Calculations on a Sr_Zn center in IGZO (space group R3m) (ordered model, neutral) with DFT (PBEsol) (remark: its small supercell probably lowers the symmetry) yield an on-site force constant of Sr along the softest direction of 10.7 eV/Å², an on-site IFC of Sr (intermediate axis) of 10.8 eV/Å² and an on-site force constant of Sr along the stiffest direction of 16.7 eV/Å².